First-principles data

O(2×2)/Ru(0001) surface with hcp-site O at 1/4 ML coverage, surface Ru atom (bonded to O and 9 Ru, and to C of the adsorbate; 1.1 Å below the adsorbate-free surface's top heavy atom) beside the adsorbed product of the step Pt(MeCp)Me3 → C9H15Pt* + H* (Pt(MeCp)Me3 dissociates at a C-H bond of the ring's methyl), areal coverage of 0.99 per square nanometer by PBEsol ΔSCF on r²SCAN+rVV10 geometries (remark: its lab check passed, but had no case like this; the product may have lower forms) -> E_B(Ru 3d5/2) (E_F = 0, calibrated to one experimental line) 280.12 eV, ΔBE(Ru 3d5/2) vs. the substrate peak 0.12 eV